1. trigonal UNaCl6 (space group P-31c): r²SCAN+rVV10 energy of formation -2.05 eV/atom
2. NaInTe2 (space group I4/mcm): r²SCAN+rVV10 density 5.29 g/cm³, energy above competing phases -20 meV/atom, cohesive energy 2.93 eV/atom
3. monoclinic IrFeSrO6 (space group C2): DFT (r2SCAN) density 5.87 g/cm³, cohesive energy 4.93 eV/atom
4. trigonal Ag3SrSb2 (space group P-3m1): DFT (r2SCAN) density 7.33 g/cm³, energy above competing phases 77 meV/atom, cohesive energy 2.94 eV/atom, states at Fermi level 0.56 per eV per atom